the (001) LaAl$_{3}$O$_{6}$ surface (No. 15) (thickness t = 8.2 Å) was studied in PBEsol+D3(BJ) (remark: doubtful: it includes the strain energy of another functional's geometry), where its surface formation energy equals 2.05 J m-2.
Within r2SCAN, ZnIn2SiN4 (Fmm2) is found to have a theoretical energy band gap of 1.31 eV.
A neutral native hafnium interstitial in Hf$_{3}$B$_{2}$Bi (No. 194) (36-atom supercell, referenced to the pure elements) was studied in r2SCAN+SOC (remark: doubtful: it includes the strain energy of another functional's geometry), where its defect formation energy equals 5.28 eV.
The (100) surface of Nb8Ir (I4/mmm) (19.4 Å film) was studied in HSE06 (remark: doubtful: it includes the strain energy of another functional's geometry), where its surface formation energy equals 2.97 J m-2.
Within HSE06, a (100) thin film of Mn$_{2}$AlSi (≈8-Å-thick layer with the outermost Al substituted by Ga, indices in the ordered crystal's lattice basis) is found to have a theoretical energy band gap of 0.00 eV.
An arsenic-for-selenium substitution in Hg$_{3}$ZnS$_{2}$Se$_{2}$ (No. 25) (sublattice concentration 1/8) was studied in vdW-DF3-opt1, where its substitution energy E$_{sub}$ equals 1.29 eV.
Neutral antisite aluminum on the tin sublattice (site 3 of 4) in ZrMn$_{6}$AlSn$_{5}$ (No. 187) (39-atom supercell) was studied in r2SCAN, where its density of states within about 0.4 eV of the Fermi energy equals 0.517 states/eV per atom, its spin polarization around the Fermi energy equals -21.77 % and its maximum spin magnetic moment on a single atom equals 2.660 μ_B.
Within PBEsol+DMFT, the (100) Co$_{2}$Ni$_{3}$Al$_{2}$ surface (No. 12) (thickness t = 7.5 Å) is found to have a largest long-lived d-shell local moment in the paramagnetic state of 1.297 μ_B, a maximum short-time (τ = 0) d-shell moment of 1.702 μ_B and a mass enhancement m*/m of 3.597.
Within N12, cotunnite-type manganese(II) fluoride (remark: not the ground state) is found to have a maximum spin magnetic moment on a single atom of 4.562 μ_B. In the lab, MnF2 (rutile, P42/mnm) shows an ordered moment of 5 μB (for Mn).
Within r2SCAN+D3(BJ), an indium-for-bismuth substitution in Pt$_{2}$BiSe$_{3}$ (No. 166) (sublattice concentration 1/4) is found to have a substitution energy E$_{sub}$ of -0.68 eV.
Neutral antisite tungsten on the niobium sublattice (site 2 of 2) in Zr$_{2}$Nb$_{2}$WC$_{5}$ (No. 8) (30-atom supercell) was studied in LDA, where its density of states within about 0.4 eV of the Fermi energy equals 0.317 states/eV per atom.
Within PET-MAD-S 1.6+D3(BJ) (machine-learned potential), a neutral S vacancy in Cu2HgSiS2Se2 (C2) (32-atom cell, from the pure elements) is found to have a defect formation energy of 2.33 eV.
the (0001) CsMo$_{3}$S$_{3}$ surface (No. 176) (thickness t = 8.8 Å) was studied in LDA (remark: doubtful: it includes the strain energy of another functional's geometry), where its surface formation energy equals 1.08 J m-2.
Within HSE06, a neutral chlorine monovacancy in Rb$_{2}$LiLuCl$_{6}$ (No. 225) (40-atom supercell, referenced to the pure elements) (remark: doubtful: it includes the strain energy of another functional's geometry) is found to have a defect formation energy of 4.54 eV.
Within PBEsol, PtNi$_{5}$Sn$_{2}$ (No. 139) is found to have a density of states within about 0.4 eV of the Fermi energy of 0.743 states/eV per atom.
A neutral scandium monovacancy in Li$_{2}$ScMnSe$_{4}$ (No. 10) (32-atom supercell, referenced to the pure elements) was studied in r2SCAN, where its defect formation energy equals 7.17 eV.